Computed values

crystal  symmetry  system  functional  remark  result
ordered Hf0.5Zr0.5N  C2/m  O incorporated on the N sublattice (next to 2 Hf and 4 Zr), 6.25% O-doped  DFT (PBEsol)  -  density of states within about 0.4 eV of the Fermi level 0.319 states/eV per atom
Ti3WAl8  Amm2  Mn substituting for Ti (site 2 of 3), 1 in 9  r2SCAN meta-GGA  -  density of states within about 0.4 eV of the Fermi level 0.467 states/eV per atom; spin polarisation near the Fermi level 1.72 %; net spin moment of the cell 3.207 μB; largest spin moment on one atom 3.341 μB
S2 Se2 Ta1 W1  P3m1  P incorporated on the Se sublattice (next to 3 Ta), 1 out of 8  PBE+D3(BJ)  -  density of states within about 0.4 eV of the Fermi level 0.373 states/eV per atom
calcium diazenide  I4/mmm  O incorporated on the N sublattice, 1 out of 16  DFT-LDA  -  density of states within about 0.4 eV of the Fermi level 0.465 states/eV per atom
L10 CuPd  -  -  DFT (PBE)  doubtful  density of states within about 0.4 eV of the Fermi level 0.671 states/eV per atom
Zr2InC MAX phase  -  B incorporated on the C sublattice, 1 out of 8  DFT (PBE)  -  density of states within about 0.4 eV of the Fermi level 0.378 states/eV per atom
Ti3Co3SiGe2  P-6  -  revPBE  -  density of states within about 0.4 eV of the Fermi level 0.756 states/eV per atom; spin polarisation near the Fermi level 4.57 %; largest spin moment on one atom 0.235 μB
Nb1 Se4 Sn1  P-3m1  neutral vacant Sn site, cell size N_atoms = 24  r²SCAN+D3(BJ)  -  density of states within about 0.4 eV of the Fermi level 0.669 states/eV per atom
C2 Nb1 Si1  R3m  Al incorporated on the Si sublattice, 14.3% Al-doped  r2SCAN meta-GGA  -  density of states within about 0.4 eV of the Fermi level 0.357 states/eV per atom
ordered Ta0.6Nb0.4C  C2/m  -  DFT (PBEsol)  -  density of states within about 0.4 eV of the Fermi level 0.333 states/eV per atom
Ga4 In2 P1 Sb5  Pm  -  DFT-LDA  -  density of states within about 0.4 eV of the Fermi level 0.095 states/eV per atom
C15b HfNi5  -  Au incorporated on the Ni sublattice (16-fold site), 1 out of 20  DFT (PBEsol)  doubtful  density of states within about 0.4 eV of the Fermi level 0.978 states/eV per atom
ZrTi3N4  Pm-3m  -  r2SCAN meta-GGA  -  density of states within about 0.4 eV of the Fermi level 0.422 states/eV per atom
LiMg7  P-6m2  -  DFT (PBE)  -  density of states within about 0.4 eV of the Fermi level 0.377 states/eV per atom
O1 P2 Zr6  C2/m  -  DFT (PBEsol)  -  density of states within about 0.4 eV of the Fermi level 0.609 states/eV per atom
La1 Sb1 Te1  P4/nmm  neutral vacant La site, cell size N_atoms = 24  r2SCAN meta-GGA  doubtful  density of states within about 0.4 eV of the Fermi level 0.498 states/eV per atom
ordered YAl2.5In0.5  I4/mmm  -  optB88-vdW  -  density of states within about 0.4 eV of the Fermi level 0.363 states/eV per atom
C15 TaV2  -  neutral vacant vanadium site, cell size N_atoms = 24  r2SCAN meta-GGA  doubtful  density of states within about 0.4 eV of the Fermi level 0.987 states/eV per atom
ordered Hf0.5Zr0.5C  Pmmn  neutral vacant Hf site, cell size N_atoms = 32  DFT (PBE)  -  density of states within about 0.4 eV of the Fermi level 0.249 states/eV per atom
Au1 Cu1 Ni4 Sn2  R-3m  Fe incorporated on the Ni sublattice (next to 1 Au, 3 Cu, 6 Ni and 4 Sn), 25% Fe-doped  r2SCAN meta-GGA  -  density of states within about 0.4 eV of the Fermi level 0.612 states/eV per atom; spin polarisation near the Fermi level -29.73 %; net spin moment of the cell 2.593 μB; largest spin moment on one atom 2.626 μB
Ir1 O5 W1  Amm2  -  LAK  -  density of states within about 0.4 eV of the Fermi level 0.255 states/eV per atom
RuNiAl2  Fm-3m  Ga substituting for Al, 1 in 16  DFT (PBEsol)  -  density of states within about 0.4 eV of the Fermi level 0.366 states/eV per atom
Co1 Cu3  Cmcm  Au incorporated on the Cu sublattice (next to 2 Co and 10 Cu), 16.7% Au-doped  WC  -  density of states within about 0.4 eV of the Fermi level 0.725 states/eV per atom; spin polarisation near the Fermi level -57.43 %; net spin moment of the cell 3.25 μB; largest spin moment on one atom 1.649 μB
TaTi3Si3Ge  Pmm2  under -1.2% of biaxial strain in the (001) plane (on the ordered crystal's own axes)  DFT (PBE)  -  density of states within about 0.4 eV of the Fermi level 0.588 states/eV per atom